Simulation summary

Formula & System & Method & Electron work function [eV] \\
\hline
Co1 O6 Pt2 & (10-10)-oriented film, ~13 Å thick, indexed on the ordered crystal's axes & PBEsol & 5.9 \\